According to PBEsol, Ge3ScSi3Y (C2/m) has a cell volume per atom of 18.2 Å^3/atom.
At the r2SCANh level, CaCdMg2SeTe3 (Immm) shows a cell volume per atom of 27.0 Å^3/atom.
According to PET-OMAD-S+D3(BJ) (machine-learned potential), Rb2PbCd2Se4 (C2/m) has a cell volume per atom of 28.5 Å^3/atom.
According to PET-MAD-S 1.6 (machine-learned potential), AsGa4N3 (Cm) has a cell volume per atom of 13.8 Å^3/atom.